Calculated properties

body-centered tetragonal tin (110) (I4/mmm), 15.1 Å thick by PBE → density of states within about 0.2 eV of the Fermi level 0.524 states/eV per atom
rhombohedral AlIn3P2As2 (R3m) by LDA → calculated gap between filled and empty levels 0.098 eV
orthorhombic WIrO5 (Amm2), neutral Li interstitial, 28-atom supercell, elemental reference states by PBEsol → formation energy -2.06 eV
Ga2AsN (Cm) by PBEsol → energy of mixing from GaN and GaAs in the P63mc structure 174.6 meV/atom